Simulation summary

LiYPdPb [F-43m]
functional: HSE06
calculated band gap Eg: 0.4 eV

Ti6MoWCo4 [I4/mmm]
functional: r2SCAN
atomic volume: 14 A^3/atom

SrPb2Te3 [P-3m1]
functional: SCAN+rVV10
heat of formation: -0.9 eV per atom

Ag2Zn3Al [R-3m]
functional: PET-MAD-S 1.6 (machine-learned potential)
wavenumber of the lowest-lying optical phonon at the Brillouin zone centre (negative if imaginary): 28.42 cm^-1

TiCo4Cu3 [I4/mmm], on the lattice of TiCo4Al3
functional: r2SCAN
remark: doubtful
D(E) averaged from about 0.2 eV below to about 0.2 eV above EF: 0.828 states/eV per atom
spin polarization ratio near the Fermi energy: -34.79 %
largest local magnetic moment (spin contribution): 1.584 μ_B

YLu2F3Br6 [C2/m], -0.5% uniaxial strain along [001]
functional: r²SCAN+D3(BJ)
wavenumber of the lowest-lying optical phonon at the Brillouin zone centre (negative if imaginary): 41.68 cm^-1

Cu10InSn [C2/m]
functional: r2SCAN
heat of formation: 0.0 eV per atom

ScSi2 [Cmcm], on the lattice of ScGe2
functional: PBEsol
wavenumber of the lowest-lying optical phonon at the Brillouin zone centre (negative if imaginary): 137.0 cm^-1

Hg4SSe2Te [R3m]
functional: r²SCAN+SOC
atomic volume: 30 A^3/atom

Mo2Al [P-3m1]
functional: HSE06
single-crystal elastic constant C13: 117.0 GPa
single-crystal elastic constant C33: 405.1 GPa
single-crystal elastic constant C44: 88.26 GPa
VRH Poisson's ratio: 0.301
vL (polycrystal): 6.730 km/s
isotropic aggregate VS: 3.590 km/s

LiAg2Sc3O6 [C2/m]
functional: PBEsol
G_Hill: 35.30 GPa
E_VRH: 96.87 GPa
VRH Poisson's ratio: 0.372
vL (polycrystal): 6.053 km/s
isotropic aggregate VS: 2.732 km/s

NbNi2Zn3 [P4/mmm]
functional: PET-OMat-S (machine-learned potential)
single-crystal elastic constant C44: 106.6 GPa
VRH Poisson's ratio: 0.364
vL (polycrystal): 4.914 km/s
isotropic aggregate VS: 2.271 km/s
elastic Debye temperature θD: 320.4 K